crystal; space group; case; method; remark; result
HfSnO4; I41/amd; -; r2SCAN; -; "density 7.744 g/cm³; mean nearest-neighbor separation 1.962 Å; unit-cell edge length a 6.735 Å; cell length c 6.829 Å; mean nearest-neighbour (NN) distance of tin for a coordination number of 4 1.937 Å"
rock-salt BaTe; Fm-3m; -0.75% biaxial strain in the (001) plane; PBEsol; -; calculated minimum direct energy gap 1.741 eV
LiZnAsO4; I-4; -; PBEsol; -; "lowest zone-center optical phonon frequency (negative if imaginary) 158.7 1/cm; mean electronic dielectric constant ε_∞ 3.066; mean long-wavelength refractive index 1.751; n_e − n_o 0.044"
ScInN2; P4/nmm; -; r2SCAN; -; "unit-cell edge length a 3.246 Å; cell length c 9.181 Å; density 6.448 g/cm³; mean nearest-neighbor separation 2.249 Å; smallest first-neighbour distance of nitrogen 2.203 Å; distance from N to its farthest first-shell neighbor 2.344 Å"
monoclinic ZrTiTe₄; #12; -1.2% uniaxial strain along [100]; rVV10; -; "N(E) within ~0.2 eV of E_F 0.414 states/eV per atom; E_strained − E_unstrained 0.535 meV/atom; σ (uniaxial, tension positive) -0.504 GPa"
Al5P3As2; R3m; -; HSE06; -; calculated band gap E_g 2.06 eV
rhombohedral Sc₂Co₃Ga; #166; -1% uniaxial strain along [1-100]; PET-OMat-S (machine-learned potential); without LO-TO splitting; ω_max(Γ) 333 1/cm
tetragonal WAuNi₂; #119; -; MACE-MPA-0 (machine-learned potential); -; heat of formation 0.19 eV per atom
Ti4N; Cmmm; -; LDA; -; N(E) within ~0.2 eV of E_F 0.766 states/eV per atom
monoclinic Cd₂ZnO₃; #9; at 10 GPa; r2SCAN50; -; calculated band gap E_g 4.62 eV
orthorhombic Ga₃AlAsSb₃; #25; +1.2% biaxial strain in the (100) plane; HSE06; -; calculated band gap E_g 0.63 eV
corundum V₂O₃; #167; -; r2SCAN; doubtful: the cell's symmetry or starting geometry may have kept it from a lower structure; lowest zone-center optical phonon frequency (negative if imaginary) 163.4 1/cm